{"compound": "MgGa2S3Se", "space_group": "P1", "method": "GGA-PBEsol", "lowest optical-branch frequency at the BZ center (negative for an imaginary mode) [1/cm]": 92.88, "orientationally averaged electronic relative permittivity ε_r,∞": 5.788, "direction-averaged n(0)": 2.406}
{"compound": "NaBeSb", "space_group": "P4/nmm", "method": "HSE", "lowest optical-branch frequency at the BZ center (negative for an imaginary mode) [1/cm]": 27.13}
{"compound": "theta-Al2O3", "space_group": "C2/m", "method": "DD-r2SCANH", "calculated band gap [eV]": 8.44, "measured": "band gap 7.4 eV (θ)"}
{"compound": "CrAu5", "space_group": "Cmmm", "system": "-0.75% (001) biaxial strain", "method": "HSE", "total magnetic moment per atom [μB/atom]": 0.00}